First-principles data

HSE06 hybrid DFT predicts that Mg on Al's site next to Ti on Al's site in wurtzite AlN [P63mc] (charge +1, spin 1/2, about Cs symmetry, nucleus: N with 4 Al at 1.89 to 1.90 Å, 2.91 Å from the atom with the most spin) has a smallest-magnitude principal value of the ¹⁴N hyperfine tensor of -0.74 MHz, a principal component of A(¹⁴N) with the second-largest magnitude of -0.78 MHz, a ¹⁴N hyperfine A-tensor eigenvalue with the largest absolute value of 9.44 MHz and a core spin-polarisation contribution to the ¹⁴N Fermi contact term of -3.28 MHz. HSE06 hybrid DFT gives platinum on the gallium site (Pt_Ga) in wurtzite gallium nitride (charge +2, spin 1/2, about Cs symmetry, nucleus: N with 3 Ga at 1.97 to 2.02 Å and 1 Pt at 1.98 Å, 1.98 Å from the atom with the most spin, mean of 2 alike) a smallest-magnitude principal value of the ¹⁴N hyperfine tensor of 4.79 MHz, a principal component of A(¹⁴N) with the second-largest magnitude of 7.17 MHz, a ¹⁴N hyperfine A-tensor eigenvalue with the largest absolute value of 38.5 MHz and a core spin-polarisation contribution to the ¹⁴N Fermi contact term of -10.1 MHz.